DFT results

compound  symmetry  method  remark  net spin moment [μB/atom]
Ru3Nb5O16  P-421m  r2SCAN meta-GGA  the magnetic order is undecided  0.04
BiSb2AsO6  P-1  r2SCAN meta-GGA  -  0.00
Zr5Al4  P6_3/mcm  DFT (PBEsol)  -  0.00
Tm2Ni12As7  P-6  r2SCAN meta-GGA  4f moments left out  0.00
Lu2MgAl4HfO12  Pm  HSE06 hybrid DFT  -  0.00
Zn3Ge5Re4O6N10  Cm  r2SCAN meta-GGA  -  0.00
SrPtSi  P2_13  r2SCAN+rVV10  -  0.00
Li2SiTeO6  R3  r2SCAN+rVV10  -  0.00
TlBa4InTa2O12  P4/m  r2SCAN meta-GGA  -  0.00
BaCaW2O8  C2/m  HSE06 hybrid DFT  -  0.00
Hg(OH)F  P2_12_12_1  r2SCAN+rVV10  -  0.00
Mo3As5Te2  I4/mmm  r2SCAN+rVV10  -  0.00
MgAl10O16  R3m  r2SCAN meta-GGA  -  0.00
Sc2Ta4Al7  R-3m  r2SCAN meta-GGA  -  0.00
RbLi5Nb6O12  P-3  r2SCAN meta-GGA  -  0.00
Ag13Te  Cmcm  r2SCAN+rVV10  -  0.00